Sr4Hf3O10(100) slab [I4/mmm], top layer Sr4Hf3O10, then Sr4Hf3O10 / r2SCAN / surface energy 1.17 J m-2
UV3O10(001) slab [P-1], top layer O, then O / r2SCAN+U / surface energy 0.28 J m-2
Ti2Si(100) slab [I4/mcm], top layer Ti, then Si / r2SCAN / surface energy 2.86 J m-2
Sr2Ir(110) slab [Fm-3m], top layer a half-occupied layer of Sr2Ir, then Sr2Ir / r2SCAN / surface energy 0.63 J m-2
FeNi2(310) slab [C2/m], top layer FeNi2, then FeNi2 / r2SCAN / surface energy 2.21 J m-2
ZnCr2Te4(111) slab [Fd-3m], top layer a half-occupied layer of Cr, then Zn / r2SCAN+rVV10 / surface energy 0.68 J m-2
Cs4MnAs2S8(001) slab [P-1], top layer Cs, then 2 S / r2SCAN+rVV10 / surface energy 0.27 J m-2
Rb2CrF5(101) slab [Pnma], top layer Rb, then 2 F / r2SCAN+U / surface energy 0.30 J m-2
TeO2(110) slab [C2/c], top layer O, then Te / r2SCAN+rVV10 / surface energy 0.28 J m-2
Pt2CuAl(001) slab [P4/mmm], top layer a half-occupied layer of Pt, then CuAl / r2SCAN / surface energy 2.20 J m-2
TaW(001) slab [P4/nmm], top layer Ta, then W / r2SCAN / surface energy 3.45 J m-2
K2SnCl4·H2O(100) slab [Pnma], top layer 2 Cl, then H, Sn, HO and 2 K / r2SCAN / surface energy 0.21 J m-2
Pd3PtS4(101) slab [P4_2/m], top layer Pd, then 2 S / r2SCAN / surface energy 1.01 J m-2
Tb2MgGe2 [P4/mbm], (110) surface, ending in half a plane of Mg over Tb / r2SCAN / surface energy 1.41 J m-2
Ba3IrO5(001) slab [Immm], top layer Ba, then 2 O / r2SCAN / surface energy 0.73 J m-2
CaS3O10 [P21/c], (10-1) surface, ending in half a plane of O over half a plane of O, O, S3O2, CaO4, 2 O, CaO4, S3O2, O and 2 O / r2SCAN / surface energy 0.27 J m-2
Ti4CrC5(10-11) slab [R-3m], top layer a half-occupied layer of Ti, then a half-occupied layer of C, Ti, C, a half-occupied layer of Ti and C / r2SCAN / surface energy 3.30 J m-2
C4H7InO5(110) slab [Cmcm], top layer H, then 2 H, C, CH, HO2 and C / r2SCAN+rVV10 / surface energy 0.13 J m-2
TlBi2Cl7(010) slab [P-1], top layer Cl, then Cl and Cl / r2SCAN+rVV10 / surface energy 0.21 J m-2
Cu7Ag(110) slab [Cmmm], top layer a half-occupied layer of Ag, then Cu / r2SCAN / surface energy 1.59 J m-2
Nb4CuSi(001) slab [P4/mcc], top layer a half-occupied layer of CuSi, then 4 Nb / r2SCAN / surface energy 2.54 J m-2
B2 HfRu(111) slab [Pm-3m], top layer a half-occupied layer of Ru, then Hf / r2SCAN / surface energy 2.87 J m-2
NZP-type CaZr4(PO4)6(0001) slab, top layer Zr, then 3 O / r2SCAN / surface energy 0.92 J m-2
EuCuOSe(001) slab [P4/nmm], top layer a half-occupied layer of Cu, then Se / r2SCAN / surface energy 0.80 J m-2